How well do first-principles methods describe TbCo12B6 (R-3m)?

Lattice constant c
- calculated, DFT-PBE: 7.4 Å
- lab: 7.453 Å (SrNi12B6 type, 298 K)

Lattice constant a
- calculated, DFT-PBE: 9.383 Å
- lab: 9.454 Å (SrNi12B6 type, 298 K)